| Formula | Symmetry | Case | experiment | Method | Result |
|---|---|---|---|---|---|
| Li4In2SbAs | Pmma | 2 + 2 superlattice | - | DFT (PBEsol) | density 5.073 g/cc; average nearest-neighbour interatomic distance 2.774 Å; lattice parameter a 4.705 Å; unit-cell parameter b 6.723 Å; length of lattice vector c 9.397 Å; Sb–neighbour distance averaged over the 8 closest atoms 2.890 Å |
| hcp Pd | P6_3/mmc, hexagonal | - | Pd (cubic, Fm-3m): density = 12.02 g/cm³ (293 K) | DFT (PBE) | density 11.45 g/cc; average nearest-neighbour interatomic distance 2.774 Å; lattice parameter a 2.774 Å; length of lattice vector c 4.630 Å; Pd–neighbour distance averaged over the 12 closest atoms 2.795 Å |